r2SCAN+rVV10 predicts that CdI2-type SiS2 (P-3m1) has a volumetric mass density of 2.79 g/cm^3, an energy above the convex hull of competing phases of 98 meV per atom and an E_coh of 4.31 eV/atom. As measured, SiS2 (Ibam) has a density of 2 g/cm³ and a cohesive energy of 4.21 eV per atom (heats of formation).
r²SCAN predicts that Sr2ZnMoO6 (I4/m) has a low-frequency dielectric constant of 34.5.
Boltzmann equation in PET-MAD, on a structure that the potential relaxed and DFT didn't gives V2O5 (P4/n) (temperature: 300) a proportion of lattice thermal conductivity due to interband phonon tunnelling at 300 K (Boltzmann transport, machine-learned interatomic potential) of 14 %, a 4ph share of the total scattering rate of heat-carrying phonons at 300 K (phonon BTE with an ML potential) of 12 % and a phonon mean free path at 50% cumulative lattice thermal conductivity at 300 K (BTE, machine-learning potential) of 16.3 nm.
r2SCAN, of the electrons alone, at long wavelengths gives K2SnF6 (P42/mnm) an index of refraction (n) of 1.353 and an optical anisotropy Δn of 0.011.
phonons alone in r2SCAN, at 300 K gives SrMg2Al2 (I4/mmm) an electron MFP at 300 K from r²SCAN of 10.9 nm.
r2SCAN+D4 predicts that TeO2 (P-421m) has a volumetric mass density of 5.17 g/cm^3 and an energy above the convex hull of competing phases of 19 meV per atom. As measured, TeO2 (tetragonal 422, P41212) has a density of 5990 kg/m³.
r2SCAN+rVV10 predicts that cubic Rb2TiF6 has a volumetric mass density of 3.66 g/cm^3, an energy above the convex hull of competing phases of 28 meV per atom and an E_coh of 4.88 eV/atom. Experimentally, Rb2TiF6 (P-3m1) has a density of 3.6 g/cm³.
r2SCAN+rVV10 gives K2GaAlTe4 (I-42m) a volume of 31.6 Å^3/atom.
r²SCAN predicts that NaBi2InO6 (R3) has a volume of 13.7 Å^3/atom.
r2SCAN+rVV10 gives Ba3RhN3 (P63/m) a volume of 22.2 Å^3/atom.
the Wannier-Mott model (on r2SCAN's masses and permittivity) gives Al2SbAs (R3m) an effective Bohr radius of the Mott-Wannier exciton of 60.8 Å and an exciton binding energy Eb (Wannier–Mott model) of 0.013 eV.
r²SCAN gives Li4CuAs2 (R3m) a formation energy per atom of -0.62 eV/atom.
r²SCAN predicts that CaWN3 (P1) has a formation energy per atom of -0.81 eV/atom.
r²SCAN gives BaCu2As2 (I4/mmm) (wavelength: 633, thickness: 10) a red-green coordinate a* minus yellow-blue coordinate b* of -16.
G0W0@r2SCAN (with r2SCAN's spin-orbit coupling added) gives CsZnH3 (Immm) a minimum vertical band gap from one-shot GW with spin-orbit coupling of 6.61 eV and a lowest direct bandgap relative to the fundamental bandgap (one-shot GW with spin-orbit interaction) of 0.26 eV.
r²SCAN gives InCl (P63mc) a total magnetic moment per atom of 0.00 μB/atom.
r²SCAN gives AgScF6 (P21/c) a total magnetic moment per atom of 0.00 μB/atom.
r²SCAN gives NaTl2ScBr6 (Fm-3m) a formation energy per atom of -1.52 eV/atom.
Boltzmann equation in PET-MAD, on a structure that the potential relaxed and DFT didn't predicts that SrRh2O4 (P2/m) (temperature: 300, grain: 20) has a proportion of lattice thermal conductivity due to interband phonon tunnelling at 300 K (Boltzmann transport, machine-learned interatomic potential) of 1 %, a 4ph share of the total scattering rate of heat-carrying phonons at 300 K (phonon BTE with an ML potential) of 5 %, a phonon mean free path at 50% cumulative lattice thermal conductivity at 300 K (BTE, machine-learning potential) of 21.7 nm and a mean LTC in 20 nm grains at 300 K from Boltzmann transport calculations using a machine-learned force field of 7.25 W/(m K).
r²SCAN gives LiAgAl2 (Fm-3m) a total magnetic moment per atom of 0.00 μB/atom.
an independent-particle absorption spectrum (r2SCAN, shifted to HSE06's gap) gives LuGaF6 (R-3) (gap: HSE06, wavelength: 589, thickness: 500) an Abbe no. of 112.1.
r2SCAN+rVV10 predicts that CsRe2P2 (I4/mmm) has a formation energy per atom of -0.33 eV/atom.
GGA-PBEsol predicts that LaPdGe (Imm2) has a direction-averaged CLTE (PBEsol, full QHA, T = 300 K) of 28.1 ppm/K and a PBEsol percentage of the other modes' thermal expansion cancelled at 300 K by phonons that stiffen on expansion of 0.0 %.
r²SCAN gives NaAgH2S2 (P3m1) a total magnetic moment per atom of 0.00 μB/atom.